First-principles data

With PBE, we obtain for ZrTaGe2Si2 (space group P2) (2 + 2 superlattice) a mean distance from Zr to its 14 nearest neighbours of 2.989 Å and a mean distance from Ta to its 14 nearest neighbours of 2.970 Å.